MoNa<sub>3</sub>O<sub>4</sub> [No. 121], at the lattice parameters of Na<sub>3</sub>CrO<sub>4</sub> / DFT-HSE06 / maximum site-projected spin moment 0.741 μB
RuTiSc [No. 189] / DFT-r2SCAN / formation energy from the elements -0.42 eV per atom
GaCuSi<sub>2</sub>O<sub>6</sub> [No. 146], at p = 5 GPa / DFT-HSE06 / m<sub>e</sub>* 0.38 m_0
UNi5 [F-43m], +1.5% biaxial strain in the (111) plane / LDA+SOC / strain energy per atom 5.982 meV atom⁻¹ / average in-plane stress (σ<sub>xx</sub> + σ<sub>yy</sub>)/2 (tensile > 0) 5.275 GPa
Mo<sub>2</sub>TaS<sub>3</sub>Se<sub>3</sub> [No. 8] / rev-vdW-DF2 / formation energy from the elements -0.90 eV per atom
Nb<sub>2</sub>ZrSiC<sub>4</sub> [No. 156] / MS-PBEl / calculated band gap 0.00 eV
CH4N2Te [Pnma] / HSE06+D3 / V/N 14.1 Å³ per atom
TiHf<sub>2</sub>Se<sub>6</sub> [No. 148], at the lattice parameters of Hf<sub>2</sub>ZrSe<sub>6</sub> / HSE06+D3 / calculated band gap 0.99 eV
PtNi<sub>3</sub>Co<sub>4</sub> [No. 10] / DFT-r2SCAN / average DOS within approximately ±0.2 eV of the Fermi level 0.898 states/eV per atom / electron spin polarization in an energy window around E<sub>F</sub> -69.47 % / maximum site-projected spin moment 2.078 μB
VSn2Se6 [P-31m] / PBEsol+DMFT (remark: not the ground state) / calculated band gap 0.00 eV
Ta<sub>2</sub>Y<sub>3</sub>N<sub>5</sub>O<sub>2</sub> [No. 139], at the lattice parameters of La<sub>3</sub>Ta<sub>2</sub>N<sub>5</sub>O<sub>2</sub> / DFT-r2SCAN / m<sub>e</sub>* 0.19 m_0
y-Y<sub>2</sub>Si<sub>2</sub>O<sub>7</sub>, -1% isotropic strain within the (001) plane / DFT-r2SCAN (remark: doubtful) / hole effective mass m<sub>h</sub>* harmonically averaged over directions 4.444 m_0
In3S4 [Cmmm], -3% uniaxial strain along [010], other dimensions held / DFT-PBEsol / average DOS within approximately ±0.2 eV of the Fermi level 0.135 states/eV per atom / σ (uniaxial, tension positive) -4.328 GPa
Al<sub>3</sub>Mn<sub>2</sub>Ru [No. 123] / DFT (LDA) / average DOS within approximately ±0.2 eV of the Fermi level 0.800 states/eV per atom / electron spin polarization in an energy window around E<sub>F</sub> -65.47 % / maximum site-projected spin moment 1.923 μB
MnFe6Co [Pmm2] / MEAM (force field) (remark: without LO-TO splitting) / maximum zone-center phonon frequency (no LO-TO splitting) 298 cm-1
In<sub>2</sub>Au [No. 62], -1% isotropic strain within the (001) plane / DFT-r2SCAN / lattice parameter a 7.446 Å / b 4.132 Å / c-axis lattice parameter 8.689 Å / mass per unit volume 10.60 g/cc / average nearest-neighbour interatomic distance 2.827 Å / shortest bond length from Au to its first coordination sphere 2.750 Å; vs lab value: unstrained In2Au (Fm-3m): density 10.3 g/cm³